DFT results

r²SCAN+U predicts that Li2CrVO4 (C2/m) has a net magnetization of 0.12 μB per atom. r²SCAN+U predicts that Cs4 Li1 Np3 O12 (I4/mmm) has a net magnetization of 0.00 μB per atom. r²SCAN gives CaCuP2O7 (P-1) a net magnetization of 0.00 μB per atom. r²SCAN predicts that Mn1 N3 Th2 (Immm) has a net magnetization of 0.00 μB per atom. r²SCAN predicts that Pd1 Pt5 V4 (P4/mmm) has a net magnetization of 0.00 μB per atom. r²SCAN gives Am1 Li3 P2 (P-3m1) a net magnetization of 0.00 μB per atom. r²SCAN gives Ta1 Zn4 Zr1 (F-43m) a net magnetization of 0.00 μB per atom. r²SCAN+U predicts that PbFe2O(BO3)2 (R32) has a net magnetization of 0.00 μB per atom. r²SCAN+U gives F7 Mo1 Sr1 (P2$_{1}$) a net magnetization of 0.11 μB per atom. r²SCAN predicts that Al1 Cr5 V4 (P4/mmm) has a net magnetization of 0.58 μB per atom. r²SCAN predicts that Cu1 Li4 Pu3 S8 (R-3m) has a net magnetization of 0.81 μB per atom. r²SCAN gives Ga1 In1 La6 (P4/mmm) a net magnetization of 0.16 μB per atom. r²SCAN predicts that C1 Cl2 Eu1 N2 Sr1 (Cm) has a net magnetization of 1.00 μB per atom. r²SCAN predicts that Fe8 N1 (I4/mmm) has a net magnetization of 2.34 μB per atom. Experiment gives it a saturation moment per atom of 2.49 μB (α″, at unit-cell volume 205.8 A3). r²SCAN gives Nb1 Ti2 Zn3 (P4/mmm) a net magnetization of 0.00 μB per atom. r²SCAN predicts that Mn1 N2 Sc1 (C2/m) has a net magnetization of 0.00 μB per atom. r²SCAN predicts that As2 Ca1 Mn2 (P-3m1) has a net magnetization of 0.00 μB per atom. r²SCAN gives Mg5 Sc1 (P4/mmm) a net magnetization of 0.12 μB per atom. r²SCAN gives half-Heusler MnPdSb a net magnetization of 1.40 μB per atom. When it is measured, the saturation moment per atom is 1.32 μB (C1b). r²SCAN predicts that Mn2ZnGe (P4/mmm) has a net magnetization of 0.00 μB per atom. r²SCAN gives C2 Na1 O6 Rb2 (R-3m) a net magnetization of 0.09 μB per atom. r²SCAN gives Cl2 Cu3 S2 (P2/m) a net magnetization of 0.00 μB per atom. r²SCAN predicts that Ca3 Sr8 (C2/m) has a net magnetization of 0.17 μB per atom. r²SCAN predicts that Fe2 N1 V3 (P4$_{1}$32) has a net magnetization of 0.80 μB per atom. r²SCAN gives V5Mn (C2/m) a net magnetization of 0.00 μB per atom. r²SCAN gives MnSb2S4 (Pnma) a net magnetization of 0.00 μB per atom. r²SCAN predicts that Pd3 Pt4 V2 (C2/m) has a net magnetization of 0.00 μB per atom. r²SCAN+U gives F8 Pu2 U1 (C2/m) a net magnetization of 0.00 μB per atom. r²SCAN+U predicts that Cl6 Cu1 Fe1 K2 (Fm-3m) has a net magnetization of 0.00 μB per atom. r²SCAN predicts that Fe4 La3 Si4 (I-43m) has a net magnetization of 0.00 μB per atom. r²SCAN+U gives Fe1 Mg1 O12 P4 (C2/c) a net magnetization of 0.00 μB per atom. r²SCAN+rVV10 predicts that Bi3 Ca1 Ti1 (Pbcm) has a net magnetization of 0.00 μB per atom.